According to r2SCAN meta-GGA, substitutional N on the O site (next to 3 Ir) in rhombohedral TiIr3O8 (R-3, No. 148) (1 of 16 replaced) has a lattice parameter a of 6.960 Å, a c lattice constant of 8.386 Å, a ⟨dNN⟩ (dopant site, 3-fold coordination) of 1.926 Å and a change in cell volume per atom of 0.074 %.

According to HSE06 hybrid DFT, Sb substituting for Te (site 1 of 2) in BaIn2Te4 (Cccm) (1 in 16) has a lattice parameter a of 7.231 Å, a length of lattice vector b of 12.19 Å, a c lattice constant of 12.31 Å, a ⟨dNN⟩ (dopant site, 2-fold coordination) of 2.834 Å and a change in cell volume per atom of -0.194 %.